Sc2MnS4 [Fd-3m], neutral S vacancy, 28-atom cell by r2SCAN+rVV10 (remark: not the ground state; doubtful: the moment doesn't fit the electron count, so bands are partly filled on this k-mesh) -> calculated widest gap near the Fermi level 1.116 eV, calculated gap between filled and empty levels 0.000 eV